moskvinite YNa₂KSi₆O₁₅, Mg_{Y} center by r2SCAN with HSE06 band edges (remark: further charges may be stable) -> unpaired electrons (charge 0) 1, unpaired electrons (charge -1) 0.00
Ag₂GeS₃ (Cmc2₁, orthorhombic), Sb_{Ge} center by r2SCAN with HSE06 band edges -> unpaired electrons (charge +1) 0.00, unpaired electrons (charge 0) 1, unpaired electrons (charge -1) 0.00
W₂InAgO₈ (P2/c, monoclinic), N_{O} center, Wyckoff site 4g, x = 0.38, y = 0.12, z = 0.9 by r2SCAN with HSE06 band edges -> unpaired electrons (charge +1) 0.00, unpaired electrons (charge 0) 1, unpaired electrons (charge -1) 0.00
Mo₃InLiO₈ (P3m1, trigonal), V_{Mo} center by r2SCAN with HSE06 band edges -> unpaired electrons (charge +2) 0.00, unpaired electrons (charge +1) 1, unpaired electrons (charge 0) 0.00, unpaired electrons (charge -1) 1, unpaired electrons (charge -2) 0.00
Mg₃Rb₄H₁₀ (Cmce, orthorhombic), Sr_{Rb} center, Wyck. 8f, x/a = 0, y/b = 0.04, z/c = 0.36 by r2SCAN with HSE06 band edges (remark: further charges may be stable) -> unpaired electrons (charge +1) 0.00, unpaired electrons (charge 0) 1
stannite-type SnCdCu₂S₄, Sb_{Sn} center by r2SCAN with HSE06 band edges -> unpaired electrons (charge +1) 0.00, unpaired electrons (charge 0) 1
Ti₄BaO₉ (Pmmn, orthorhombic), Baᵢ center by r2SCAN with HSE06 band edges (remark: further charges may be stable) -> unpaired electrons (charge +2) 0.00, unpaired electrons (charge +1) 1
CoSbS₃ (Pnma, orthorhombic), Co_{Sb} center by r2SCAN with HSE06 band edges -> unpaired electrons (charge 0) 0.00, unpaired electrons (charge -1) 1, unpaired electrons (charge -2) 2